Calculations on Mn3Al10 (space group P63/mmc) (element: Al) with DFT (r2SCAN) yield an Al EFG Vzz of -4.03 10²¹ V/m², an Al quadrupolar asymmetry parameter ηQ of 0.00, a CQ(²⁷Al) of 14.28 MHz and a highest nuclear quadrupole resonance frequency of ²⁷Al of 4.28 MHz.